Computed values

We ran r²SCAN on rhombohedral EuTiN2 in #166 and found that its formation energy per atom is -1.54 eV/atom.